First-principles data

| Compound | Symmetry | System | Functional | Remark | Result |
|---|---|---|---|---|---|
| ZnBeO2 | P3m1, #156 | uniaxially strained by -1% along [1-100] | DFT (PBE) | - | lattice constant a 2.952 Å; lattice constant c 5.020 Å; density 4.629 g/cm³; mean distance to the nearest neighbour 1.726 Å; shortest distance from Zn to its first shell of neighbours 1.944 Å; longest distance from Zn to its first shell of neighbours 1.969 Å |
| ordered Cd0.25Zn0.75Te | P3m1, #156 | - | DFT (PBEsol) | - | mean electron effective mass 0.08 m_e |
| Ti2ZrN2O | I4mm, #107 | - | LAK | doubtful: it includes the strain energy of another functional's geometry | formation energy -1.98 eV/atom |
| Co2PtPdO4 | C2/m, #12 | ε_biax = +2% in the (010) plane, all other strains zero | SevenNet-l3i5 (machine-learned potential) | - | energy relative to the unstrained cell 4.891 meV/atom; mean in-plane stress, positive in tension 0.666 GPa |
| ordered SnZr0.5Ti0.5O3 | P4/mmm, #123 | at p = 4 GPa | DFT (PBEsol) | - | lattice constant a 4.010 Å; lattice constant c 7.936 Å; density 6.147 g/cm³; mean distance to the nearest neighbour 2.115 Å; shortest distance from Ti to its first shell of neighbours 1.883 Å; longest distance from Ti to its first shell of neighbours 2.005 Å |
| NaLiFe2P2 | P4mm | -1% biaxial strain in the (001) plane | DFT (PBEsol) | - | strain normal to the (001) plane 1.083 % |
| ordered PbHf0.5Ti0.5O3 | P4/mmm, #123 | - | PBE0 | - | theoretical smallest direct gap 4.359 eV |
| CaAl2Si2-type Cd2BaAs2 | P-3m1, #164 | - | r2SCAN meta-GGA | - | bulk modulus 50 GPa |
| GaPd2 | P-62m, #189 | fixed Ag2Ga cell | r2SCAN meta-GGA | - | density of states within about 0.2 eV of the Fermi level 0.439 states/eV per atom |
| ordered Mg0.5Zn0.5Se | Cmmm, #65 | - | SevenNet-l3i5 (machine-learned potential) | - | formation energy -0.93 eV/atom |
| PI3 | R-3, #148 | - | rev-vdW-DF2 | - | theoretical smallest direct gap 1.980 eV |
| L12 Al3Lu | Pm-3m, #221 | -1% isotropic strain within the (001) plane | DFT (PBEsol) | - | density of states within about 0.2 eV of the Fermi level 0.334 states/eV per atom; energy relative to the unstrained cell 1.946 meV/atom; mean in-plane stress, positive in tension -1.873 GPa |
| NbTiCN | Cm, #8 | -0.75% isotropic strain within the (001) plane | DFT (PBEsol) | - | volume 10.1 Å³/atom |
| CuCd2MgO4 | P3m1, #156 | - | DFT (PBE) | - | formation energy -1.18 eV/atom |
| ordered CdS0.5Se0.5 | P4/mmm, #123 | - | r2SCAN+D4 | - | volume 21.4 Å³/atom |
| ordered TiTa0.5Nb0.5Co4 | R3m, #160 | uniaxially strained by +4.5% along [11-20] | DFT (PBEsol) | doubtful | energy relative to the unstrained cell 22.88 meV/atom |